Calculated properties

VASP (PBEsol with hybrid band edges) predicts that SnS, doped with 10^18.7 cm⁻³ Na, grown at 370 °C with anion share 1 and 10^0 bar of hydrogen, annealed at 250 °C (remark: hydrogen from H2 or its compound with the anion, whichever gives it the lower chemical potential; an upper limit) has a log10 of the compensating charge concentration in cm⁻³ of 12.
r2SCAN predicts that YThN2 [R-3m] has a crystallographic density D_x of 9.03 g cm⁻³, a cohesive energy per atom of 6.73 eV/atom and an electronic DOS g(E_F) of 0.27 per eV per atom.
G0W0@r2SCAN predicts that NaScO2 [P63/mmc] has a computed G0W0 band gap of 6.78 eV.
r2SCAN predicts that ThPt3Ge [P4mm] has a crystallographic density D_x of 15.45 g cm⁻³, a formation energy with respect to competing phases of -22 meV per atom, a cohesive energy per atom of 6.40 eV/atom and an electronic DOS g(E_F) of 0.36 per eV per atom.
PBE predicts that the (0001) face of Cs3Rh6Pb10 [R-3m] has a surface energy per unit area of 0.03 J m-2.
r2SCAN gives pyrite-type SnO2 a formation enthalpy of -1.77 eV/atom. As measured, SnO2 (rutile, P42/mnm) has a formation enthalpy of -138.8 kcal/mol.
r2SCAN+rVV10 predicts that Y2Rh3Ge [R-3m] has a volume of 17.5 A^3/atom.
VASP (PBE, rigid bands) gives H|Ge1Si1|NC at −1.5% strain with 6×10¹² holes per cm² a Stark-effect gap shift ΔE_g of 53 meV.
VASP (PBEsol with hybrid band edges) predicts that Si with 20% Ge, doped with 10^19.15 cm⁻³ Ga, grown at 700 °C has a decimal logarithm of the hole number density per cubic centimetre of 19.15, an acceptor transition level relative to the VBM of 0.0361 eV, a log10 of the compensating charge concentration in cm⁻³ of 12.55 and a chemical-potential supersaturation of -0.0636 eV.
r2SCAN+rVV10 predicts that the (11-1) face of LaCuS2 [P21/c] has a surface energy per unit area of 0.66 J m-2.
vdW-DF3-opt2 predicts that SnGeO2 [C2] has a computed direct gap E_g^dir of 2.22 eV.
HSE06 predicts that InAlSiSe4 [I222] has a computed direct gap E_g^dir of 3.28 eV, a crystallographic density D_x of 3.90 g cm⁻³ and a formation energy with respect to competing phases of 22 meV per atom.